{"formula": "PtAs2", "sg": "Pa-3", "case": "S substituting for As, 1 in 16", "xc": "DFT-r2SCAN", "lattice parameter a [Å]": 6.011, "average distance from the impurity site to the 4 nearest atoms [Å]": 2.478, "relative variation of the volume per atom [%]": 0.117}
{"formula": "HfGeO4 (hafnium germanate)", "sg": "Cmmm, #65", "xc": "DFT-PBEsol", "lattice parameter a [Å]": 6.499, "lattice parameter b [Å]": 6.627, "cell parameter along the c axis [Å]": 3.043, "theoretical density [g/cm^3]": 7.984, "mean nearest-neighbor separation [Å]": 1.937, "shortest interatomic distance [Å]": 1.891}